Simulation summary

HISS run on wurtzite aluminium nitride, point defect Pd_Al, net spin 1 μB at charge -2 and 0 μB at charge -3 (remark: such values missed their lab check) finished: emission width at 0 K (electron capture at charge -2) = 0.42 eV
DD-r2SCAN run on β-Si3N4 (space group P63/m), C on Si's site next to Ti on Si's site, net spin 1 μB at charge +1 and 0 μB at charge 0, in a metastable form at charge 0 (remark: such values missed their lab check) finished: emission width at 0 K (electron capture at charge +1) = 0.66 eV, emission width at 0 K (hole capture at charge 0) = 0.63 eV
DFT (r2SCAN) run on HfSiO4 (space group I41/amd), Sn on Hf's site, net spin 0 μB at charge 0 and 1 μB at charge -1 (remark: one charge is never the lowest (negative U); such values missed their lab check) finished: emission width at 0 K (hole capture at charge -1) = 0.63 eV
DD-r2SCAN run on m-hafnium dioxide, V_O-C_O, on the O site with 4 Hf neighbours at a mean 2.20 Å and the O site with 3 Hf neighbours at a mean 2.08 Å, net spin 1 μB at charge -1 and 0 μB at charge -2, in a metastable form at charge -2 (remark: the host also self-traps holes; such values missed their lab check) finished: emission width at 0 K (hole capture at charge -2) = 0.48 eV
hybrid DFT (HSE06) run on zinc-blende CdTe (space group F-43m), Mo on Cd's site, net spin 2 μB at charge +2 and 3 μB at charge +1 (remark: such values missed their lab check) finished: emission width at 0 K (electron capture at charge +2) = 0.12 eV
DD-r2SCAN run on monoclinic zirconium oxide, point defect N_O, on the O site with 4 Zr neighbours at a mean 2.21 Å, net spin 1 μB at charge 0 and 0 μB at charge -1, in a metastable form at charge 0 (remark: one charge is never the lowest (negative U); such values missed their lab check) finished: emission width at 0 K (electron capture at charge 0) = 0.58 eV
hybrid DFT (HSE06) run on sapphire (aluminium oxide), point defect As_O, net spin 1 μB at charge +4 and 0 μB at charge +3 (remark: it has rearranged away from the named sites; an unsure charge correction; such values missed their lab check) finished: emission width at 0 K (electron capture at charge +4) = 0.68 eV, emission width at 0 K (hole capture at charge +3) = 0.71 eV
DD-r2SCAN run on 4H-SiC (space group P63mc), Ti on Si's site next to interstitial H, on the quasi-cubic site of Si, net spin 1 μB at charge 0 and 0 μB at charge -1, in a metastable form at charge 0 (remark: one charge is never the lowest (negative U); such values missed their lab check) finished: emission width at 0 K (electron capture at charge 0) = 0.44 eV, emission width at 0 K (hole capture at charge -1) = 0.33 eV
HISS run on InGaZnO4 (indium gallium zinc oxide) (space group P2/m), O_i-Al_Zn, with its cations ordered, net spin 1 μB at charge 0 and 0 μB at charge -1 (remark: one charge is never the lowest (negative U); such values missed their lab check) finished: emission width at 0 K (hole capture at charge -1) = 0.46 eV
DD-r2SCAN run on C (carbon) (space group Fd-3m), point defect Li_C, net spin 3 μB at charge 0 and 2 μB at charge -1 (remark: the spin is unsure; such values missed their lab check) finished: emission width at 0 K (electron capture at charge 0) = 0.27 eV, emission width at 0 K (hole capture at charge -1) = 0.24 eV
HISS run on β-gallia, V_O-Sn_Ga, on the Ga site with 6 O neighbours at a mean 2.00 Å and the O site with 4 Ga neighbours at a mean 2.01 Å, net spin 1 μB at charge +2 and 0 μB at charge +1, in a metastable form at charge +2 and +1 (remark: one charge is never the lowest (negative U); the pair isn't bound at some charges; the host also self-traps holes; such values missed their lab check) finished: emission width at 0 K (hole capture at charge +1) = 0.52 eV
DD-r2SCAN run on sinoite (disilicon dinitride oxide), point defect Ti_Si, net spin 2 μB at charge -2 and 1 μB at charge -3, in a metastable form at charge -2 (remark: one charge is never the lowest (negative U); such values missed their lab check) finished: emission width at 0 K (electron capture at charge -2) = 0.72 eV, emission width at 0 K (hole capture at charge -3) = 0.66 eV
HISS run on zinc-blende indium monophosphide (space group F-43m), point defect Re_In, net spin 1 μB at charge +1 and 0 μB at charge 0 (remark: such values missed their lab check) finished: emission width at 0 K (electron capture at charge +1) = 0.12 eV, emission width at 0 K (hole capture at charge 0) = 0.12 eV
DD-r2SCAN run on hexagonal La2O3 (space group P-3m1), Cu on La's site, net spin 1 μB at charge +1 and 0 μB at charge 0 (remark: it has rearranged away from the named sites; the same atoms are lower as another defect; such values missed their lab check) finished: emission width at 0 K (electron capture at charge +1) = 0.47 eV
hybrid DFT (HSE06) run on wurtzite gallium mononitride (space group P63mc), V_N-Al_Ga, net spin 1 μB at charge +2 and 0 μB at charge +1 (remark: one charge is never the lowest (negative U); the pair isn't bound at some charges; such values missed their lab check) finished: emission width at 0 K (electron capture at charge +2) = 0.43 eV
HISS run on zinc-blende GaP (space group F-43m), interstitial P, net spin 1 μB at charge 0 and 0 μB at charge -1 (remark: such values missed their lab check) finished: emission width at 0 K (hole capture at charge -1) = 0.13 eV
HISS run on BN (space group F-43m), Ni on B's site, net spin 3 μB at charge 0 and 2 μB at charge -1 (remark: such values missed their lab check) finished: emission width at 0 K (electron capture at charge 0) = 0.54 eV, emission width at 0 K (hole capture at charge -1) = 0.52 eV
HISS run on diamond cubic Si (space group Fd-3m), In on Si's site next to Zn on Si's site, net spin 1 μB at charge 0 and 0 μB at charge -1 (remark: such values missed their lab check) finished: emission width at 0 K (electron capture at charge 0) = 0.15 eV, emission width at 0 K (hole capture at charge -1) = 0.05 eV
DD-r2SCAN run on ordered Hf0.5Zr0.5O2 (space group Pc), V_O-Sc_Hf, on the O site with 2 Hf + 1 Zr neighbours at a mean 2.11 Å, net spin 1 μB at charge -2 and 0 μB at charge -3, in a metastable form at charge -2 (remark: the pair isn't bound at some charges; the host also self-traps holes; such values missed their lab check) finished: emission width at 0 K (hole capture at charge -3) = 0.42 eV
DFT (r2SCAN) run on ZB gallium monoarsenide, point defect Ir_Ga, net spin 1 μB at charge +1 and 2 μB at charge 0 (remark: the spin is unsure; such values missed their lab check) finished: emission width at 0 K (electron capture at charge +1) = 0.10 eV, emission width at 0 K (hole capture at charge 0) = 0.10 eV
HISS run on rutile germanium oxide, point defect V_Ge, net spin 2 μB at charge -2 and 1 μB at charge -3 (remark: such values missed their lab check) finished: emission width at 0 K (electron capture at charge -2) = 0.69 eV, emission width at 0 K (hole capture at charge -3) = 0.63 eV
DD-r2SCAN run on bixbyite In2O3 (space group Ia-3), interstitial H next to interstitial O, net spin 1 μB at charge 0 and 0 μB at charge -1 (remark: one charge is never the lowest (negative U); the host also self-traps holes; such values missed their lab check) finished: emission width at 0 K (hole capture at charge -1) = 0.42 eV
DD-r2SCAN run on tetragonal strontium titanium oxide (space group I4/mcm), point defect Hg_Ti, net spin 1 μB at charge +1 and 0 μB at charge 0, in a metastable form at charge +1 (remark: one charge is never the lowest (negative U); depends on the cell's size; may include a distortion of the host itself; such values missed their lab check) finished: emission width at 0 K (electron capture at charge +1) = 0.50 eV
DFT (r2SCAN) run on cubic yttrium(III) oxide (space group Ia-3), point defect Ge_Y, on the Y site with 6 O neighbours at a mean 2.28 Å, net spin 1 μB at charge 0 and 0 μB at charge -1 (remark: one charge is never the lowest (negative U); one vibration describes it poorly; the host also self-traps holes; such values missed their lab check) finished: emission width at 0 K (hole capture at charge -1) = 0.38 eV
HISS run on anatase TiO2 (space group I41/amd), N on O's site, net spin 2 μB at charge +3 and 1 μB at charge +2, in a metastable form at charge +2 (remark: one charge is never the lowest (negative U); the host also self-traps holes; such values missed their lab check) finished: emission width at 0 K (hole capture at charge +2) = 0.65 eV
DD-r2SCAN run on α-quartz silicon(IV) oxide (space group P3221), V_O-F_O, net spin 1 μB at charge +2 and 0 μB at charge +1, in a metastable form at charge +1 (remark: one charge is never the lowest (negative U); the pair isn't bound at some charges; such values missed their lab check) finished: emission width at 0 K (electron capture at charge +2) = 0.69 eV, emission width at 0 K (hole capture at charge +1) = 0.61 eV
HISS run on rutile tin(IV) oxide (space group P42/mnm), point defect Os_Sn, net spin 3 μB at charge +1 and 2 μB at charge 0 (remark: such values missed their lab check) finished: emission width at 0 K (electron capture at charge +1) = 0.49 eV, emission width at 0 K (hole capture at charge 0) = 0.49 eV
hybrid DFT (HSE06) run on zinc-blende gallium(III) antimonide (space group F-43m), point defect Cr_Ga, net spin 3 μB at charge 0 and 4 μB at charge -1 (remark: may be a broken-symmetry spin state; such values missed their lab check) finished: emission width at 0 K (electron capture at charge 0) = 0.06 eV, emission width at 0 K (hole capture at charge -1) = 0.06 eV